1. nickel monosilicide (No. 62), Cd interstitial migration, lattice parameters b < a < c: r²SCAN m_Cd at the TS 0 μB, relaxation volume at the saddle point 25.5 Å3, nearest cadmium-nickel distance at the transition state 2.41 angstrom, nearest cadmium-silicon distance at the transition state 2.56 angstrom